Calculated properties

Calculations on the reaction Ir(cyclo[CH2CHCHCHCHCH])* → Ir* + cyclo[CH2CHCHCHCHCH]* on Ir(100) with harmonic transition-state theory on RPBE//rev-vdW-DF2 (remark: an earlier saddle may be higher) yield a log10 of the rate constant of the forward reaction in s⁻¹ at 200 °C of -2.8, a log10 of the rate constant of the forward reaction in s⁻¹ at 300 °C of -0.3, a log10 of the rate constant of the forward reaction in s⁻¹ at 400 °C of 1.5 and a log10 of the backward rate constant in site⁻¹ s⁻¹ at 300 °C and unit coverages of 0.5.
Calculations on aqueous-phase scission of the indium–nitrogen bond in In(OH)₂(H₂O)-NHIn(OH)₂(H₂O) (a molecular model for InN) by H₃PO₄ (3 additional explicit H₂O, etchant at 1 mol L⁻¹, path starting with binding of the new group at the metal center) with r²SCAN-D4/SMD//B3LYP-D4 (remark: this method missed its lab check; the metal has fewer neighbors than in many solids, so may react far more easily than its film; the metal may hold too few waters; ωB97M-V's barriers on metals are below measured ones; forms with a further bridge, which can be much lower, were left out) yield a log10 of the Eyring rate constant per bond (s⁻¹) at 25 °C and 1 M etchant of -0.1.
Calculations on interstitial H in amorphous In-Hf oxide (In:Hf = 5:1) (mean over samples) with DD-PBE0 + transition-state theory with r²SCAN prefactors (remark: a learned potential made the glass; the activation energy is too high, to judge by measurements on In-Ga-Zn oxides) yield an Ea from an Arrhenius fit of the defect diffusivity over 100–400 °C, charge state +1 of 1.25 eV.
Calculations on an In atom (neighbours O at 2.06, 2.18, 2.20, 2.20 and 2.55 Å; H at 1.87 Å; nearest metal In at 3.14 Å; 1.87 Å from the defect) at an O vacancy holding two H (charge 0; as two H on metals; the missing O was bonded to 4 In; nearest metals In at 2.1 Å, In at 2.2 Å, In at 2.3 Å, In at 2.4 Å and Ga at 3.2 Å) in non-crystalline In–Ga–Zn oxide with [In]:[Ga]:[Zn] = 4:1:1 with HSE06 ΔSCF on r²SCAN geometries (remark: not checked against measurements; a learned potential made the glass) yield a ΔEB(In 3d) with respect to the pristine-film In average of 0.19 eV.
Calculations on the band of the bend of OH bonded to two Zn (mixed with the twist of SiH2 bonded to two O; torsion of OH bonded to Si; the higher in wavenumber of 2 such; one mode per cell) at the reacting site after the step O-SiH3* + H2O → O-SiH2(OH)* + H2 (earlier: SiH3(NiPr2) binds at O-H and loses NiPr2 as HNiPr2) on a-InGaZnO₄ surface at a coverage of 6.9 OH/nm² (cell covering 1.2 square nanometres) with r²SCAN+rVV10 (remark: such values missed their lab check in r2SCAN+rVV10; one small patch, and a learned potential made the glass; the product may have lower forms) yield an ω_harm of 796 cm^-1 and a harmonic frequency with H replaced by D of 585 cm^-1.
Calculations on cyclo[CH(SiH)CHCHCHCH]_ads → cyclo[CH(Si)CHCHCHCH]_ads + H_ads at the Si/Ti-terminated Ti₅Si₃(0001) surface with rev-vdW-DF2 (remark: not checked against measurements; the program warned about an electronic state) yield a reaction energy for separately adsorbed reactants and products of -0.84 eV.
With PBEsol on HSE06 geometries, we obtain for a Si vacancy (charge 0; 2.0 Å into the Si0.75Ge0.25 from the interface; nearest its centre are Si at 0.8 Å, Si at 2.2 Å and Si at 2.3 Å) in a stack of SiO₂ on Si₀.₇₅Ge₀.₂₅(001) pseudomorphic to Si (remark: atoms' shifts narrowly missed their lab check; one small model of the interface; the alloy is an ordered stand-in; atoms move off their sites) an initial-state contribution to the defect-induced O 1s binding-energy shift of an atom 3.3 Å from the defect's center of 0.06 eV, an initial-state contribution to the defect-induced Si 2p binding-energy shift of an atom 3.4 Å from the defect's center of 0.49 eV, an initial-state contribution to the defect-induced Si 2p binding-energy shift of an atom 3.7 Å from the defect's center of -0.08 eV, an initial-state contribution to the defect-induced Ge 2p binding-energy shift of an atom 3.8 Å from the defect's center of 0.04 eV, an initial-state contribution to the defect-induced Si 2p binding-energy shift of an atom 3.8 Å from the defect's center of -0.48 eV and a defect-induced initial-state Si 2p binding-energy shift for one atom 3.9 Å from the defect center (lower-valued of 2 site types at that distance) of -0.12 eV.
With HSE06 ΔSCF on r²SCAN+rVV10 geometries, we obtain for a C atom (in C6H13O3V; bonded to 3 H and C; C-C 1.52 Å; one of 2 alike) of the adsorbed product of the step O-VO(OiPr)2* + H → O-VO(OiPr)(OCMe2)* + H2 (earlier: VO(OiPr)3 binds at O-H and loses OiPr as iPrOH) on α-cristobalite SiO2(101) with 4.9 single silanols per nm² (coverage 0.61 per nm²) (remark: not checked against measurements; the product may have lower forms) a core-level C 1s binding-energy shift (relative to C bonded to 3 H and C in gaseous VO(OiPr)3) of -0.56 eV.